DFT results

Task: estimate the PBEsol+DMFT result for TiV2C2N (space group C2).
Answer: calculated band gap 0.00 eV

Q: What does r2SCAN give for AlB3P4 (space group Cm) (+0.8% isotropic strain within the (010) plane)?
A: The maximum first-shell bond length around phosphorus is 2.312 Å and the perpendicular strain ε⊥ along the (010) normal is -0.255 %.

Q: What does BEEF-vdW give for AgAlSnS4 (space group I-4)?
A: The electron effective mass is 0.28 mₑ.

Q: What does rVV10 give for Sn2TaSe4Te2 (space group C2/m) (+0.5% isotropic strain within the (001) plane) (remark: without LO-TO splitting)?
A: The highest phonon wavenumber at q = 0 (without LO–TO splitting) is 192 1/cm.

Q: What does PBEsol give for CdZn3Pb2O8 (space group R-3m) (remark: without LO-TO splitting)?
A: The highest phonon wavenumber at q = 0 (without LO–TO splitting) is 574 1/cm.

Q: What does PBEsol give for GeSi2C2Sn (space group P3m1) (+3.6% shear strain between [1-100] and [11-20])?
A: The electron mean free path (EMFP) at 300 K is 9.457 nm.

Task: estimate the r2SCAN result for Sn2SeS3 (space group R-3m).
Answer: E_form -0.49 eV per atom

Q: What does LAK give for LiBS2 (space group I-42d)?
A: The volume is 15.0 Å^3/atom.